First-principles data

DFT-r2SCAN run on Mg2Zr2Ti(110) (space group I4/mmm, #139), 6.4 Å film finished: surface energy = 1.47 J/m2
WC run on ordered Ga0.5Al0.5As0.5Sb0.5(110) (space group Pmc2_1, #26), 14.4 Å film (remark: doubtful: it includes the strain energy of another functional's geometry) finished: surface energy = 0.55 J/m2
DFT-r2SCAN run on Sc5Ru4Pt(101) (space group P4/mmm, #123), 9.4 Å film finished: surface energy = 2.31 J/m2
PET-MAD-S 1.6 (machine-learned potential) run on V2CuGa(010) (space group P2_1/m, #11), 7.8 Å film finished: surface energy = 2.07 J/m2
MACE-MPA-0 (machine-learned potential) run on TiIr2In (space group P4/mmm), (110) surface, 8.4 Å film finished: surface energy = 1.55 J/m2
DFT (LDA) run on CaBiO2I(110) (space group Cmcm, #63), 20.9 Å film (remark: doubtful: it includes the strain energy of another functional's geometry) finished: surface energy = 0.89 J/m2
r²SCAN+D4 run on ordered In0.2Ga0.2Al0.6P(100) (space group Imm2, #44), 7.8 Å film finished: surface energy = 1.04 J/m2
optB86b-vdW run on BaAgGaGe2(100) (space group I-4m2, #119), 9.2 Å film (remark: doubtful: it includes the strain energy of another functional's geometry) finished: surface energy = 0.79 J/m2
DFT-PBEsol run on MoIr5(010) (space group C2/m, #12), 7.7 Å film finished: surface energy = 3.47 J/m2
WC run on HfPt2Cu(100) (space group I4/mmm, #139), 7.9 Å film (remark: doubtful: it includes the strain energy of another functional's geometry) finished: surface energy = 2.48 J/m2
DFT-r2SCAN run on La2PdIn2(010) (space group C2/m, #12), 4.0 Å film finished: surface energy = 0.94 J/m2
DFT-PBEsol run on HgPb2Br4(110) (space group C2/m, #12), 8.4 Å film finished: surface energy = 0.15 J/m2
DFT-r2SCAN run on ZrTiSn(10-10) (space group P-62m, #189), 19.3 Å film finished: surface energy = 2.00 J/m2
PET-OMat-S (machine-learned potential) run on Fe4Rh5Zn(110) (space group P4/mmm, #123), 4.2 Å film finished: surface energy = 1.83 J/m2
DFT-HSE06 run on NiAl12(001) (space group Im-3, #204), 11.2 Å film (remark: doubtful: it includes the strain energy of another functional's geometry) finished: surface energy = 0.96 J/m2
DFT-HSE06 run on Fe3B4(010) (space group Immm, #71), 5.9 Å film (remark: doubtful: it includes the strain energy of another functional's geometry) finished: surface energy = 2.64 J/m2
MACE-MPA-0 (machine-learned potential) run on WIrRh (space group P21/m), (010) surface, 8.7 Å film finished: surface energy = 2.53 J/m2
DFT-HSE06 run on Pd6CuGa5(001) (space group P2/m, #10), 18.4 Å film (remark: doubtful: it includes the strain energy of another functional's geometry) finished: surface energy = 0.99 J/m2
DFT-PBEsol run on LaCoSb2(100) (space group P4/nmm, #129), 4.3 Å film finished: surface energy = 0.84 J/m2
r²SCAN+rVV10 run on Hf2Sb(001) (space group I4/mmm, #139), 18.9 Å film (remark: doubtful: it includes the strain energy of another functional's geometry) finished: surface energy = 2.74 J/m2
DFT-HSE06 run on Fe4Pt (space group I4/m), (110) surface, 13.8 Å film (remark: doubtful: it includes the strain energy of another functional's geometry) finished: surface energy = 2.19 J/m2
DFT-PBEsol run on Ga2AlBAs4(010) (space group Cm, #8), 9.6 Å film finished: surface energy = 0.66 J/m2
PET-OMat-S (machine-learned potential) run on BaAgInP2(001) (space group C2/m, #12), 9.1 Å film finished: surface energy = 0.23 J/m2
DFT-PBEsol run on IrSn4(100) (space group P4/nbm, #125), 12.7 Å film finished: surface energy = 1.09 J/m2
DFT-PBEsol run on SrZnBiH (space group P3m1), (11-20) surface, 13.5 Å film finished: surface energy = 0.61 J/m2
DFT-HSE06 run on VIr2Zn (space group P4/mmm), (110) surface, 7.9 Å film (remark: doubtful: it includes the strain energy of another functional's geometry) finished: surface energy = 2.61 J/m2
DFT (LDA) run on MgScGa(110) (space group F-43m, #216), 9.0 Å film (remark: doubtful: it includes the strain energy of another functional's geometry) finished: surface energy = 1.18 J/m2
HSE12 run on IrCuZnGa(100) (space group I-4m2, #119), 5.7 Å film (remark: doubtful: it includes the strain energy of another functional's geometry) finished: surface energy = 1.55 J/m2
DFT-HSE06 run on K2PbSn2Se4 (space group C2/m), (010) surface, 4.2 Å film finished: surface energy = 0.19 J/m2
DFT-r2SCAN run on Fe2Al(110) (space group I4_1/amd, #141), 3.8 Å film finished: surface energy = 2.26 J/m2
DFT-r2SCAN run on Y5HfP6 (space group C2/m), (010) surface, 5.9 Å film finished: surface energy = 1.64 J/m2
MS-PBEl run on Au3GeSb (space group P-1), (100) surface, 8.5 Å film (remark: doubtful: it includes the strain energy of another functional's geometry) finished: surface energy = 0.50 J/m2